compound; space group; case; theory; remark; result
Sr2MnO3; C2/c, No. 15; +2% isotropic strain within the (001) plane; PET-OMat-S (machine-learned potential); not the ground state; "energy relative to the unstrained cell 4.623 meV/atom; mean in-plane stress, positive in tension 2.224 GPa"
Zn2PtO4; Imma, No. 74; Imma-type order, 62% pairs of dissimilar atoms; LDA; -; formation energy -1.0 eV/atom